Stillinger-Weber (force field) run on Cd6SeS5 (space group Cm) finished: arithmetic mean of the Voigt and Reuss shear moduli = 39.66 GPa, VRH-averaged elastic modulus E = 97.42 GPa, highest Gamma-point phonon wavenumber of the calculated cell = 377.1 cm⁻¹, ΔE_mix vs. F-43m CdSe and F-43m CdS = 2.527 meV atom⁻¹, isotropic Poisson ratio (VRH) = 0.228, isotropic aggregate VP = 4.746 km/s
revPBE run on rhombohedral ordered Ga0.8Al0.2P (space group R3m), (11-20) surface plane, 5.7 Å thin film (remark: doubtful: it includes the strain energy of another functional's geometry) finished: surface formation energy = 0.75 J/m²
DFT (r2SCAN) run on monoclinic ordered Si0.5Ge2.5N4 (space group Cc), neutral Si on the Ge site (site 1 of 5), supercell size: 28 atoms, reference: pure elements (remark: doubtful: it includes the strain energy of another functional's geometry) finished: E_form = -2.39 eV
SevenNet-l3i5 (machine-learned potential) run on orthorhombic ordered Hf0.5Zr0.5O2 (space group Pmmn), (010) surface plane, 3.6 Å thin film finished: surface formation energy = 0.81 J/m²
optB88-vdW run on NbRh (space group P4/mmm) finished: density of states within about 0.2 eV of the Fermi energy = 0.839 states/eV per atom, ⟨vF⟩ = 6.090 10⁵ m/s
PBE+D3(BJ) run on monoclinic SnMoSe2S2 (space group Pm) (remark: doubtful: the cell and its end members may not have kept one structure) finished: ΔE_mix vs. P21/m SnMoSe4 and P21/m SnMoS4 = 3.729 meV atom⁻¹
rev-vdW-DF2 run on Ag (space group Fm-3m), (001) surface, 18.2 Å film finished: density of states within about 0.2 eV of the Fermi energy = 0.259 states/eV per atom
DFT (LDA) run on monoclinic Pt2Pd2GeSi (space group Cm), Sb atom occupying a Si lattice site (next to 4 Pd and 4 Pt), 1 out of 6 finished: density of states within about 0.4 eV of the Fermi energy = 0.289 states/eV per atom
r2SCAN+rVV10 run on rhombohedral ordered Ga0.2Al0.8N (space group R3m), neutral Ga on the Al site (site 4 of 4), supercell size: 40 atoms, reference: pure elements (remark: doubtful: it includes the strain energy of another functional's geometry) finished: E_form = 1.93 eV
RPBE run on monoclinic GeSiN2O (space group Cm), neutral Ge vacancy, 30-atom supercell finished: net magnetic moment of the simulation cell (spin only) = 4 μ_B, largest local magnetic moment (spin contribution) = 0.852 μ_B
DFT (r2SCAN) run on monoclinic HfTi5N6 (space group C2/m) finished: density of states within about 0.4 eV of the Fermi energy = 0.395 states/eV per atom
DFT-PBE run on tetragonal Fe2CoNi (space group P4/mmm), (110) surface plane, 4.1 Å thin film finished: mean NN distance = 2.375 Å, geometric slab thickness excluding atomic radii = 2.195 Å, separation of the closest pair of atoms = 2.366 Å